compound  symmetry  method  RMS displacement of O along one axis at 298 K (r2SCAN+U) [Å]  average phonon frequency of O (r2SCAN+U) [1/cm]
Ni17O4(AsO6)2(AsO4)4  No. 10  harmonic phonons (r2SCAN+U, with PBEsol+U's Born charges)  0.072  475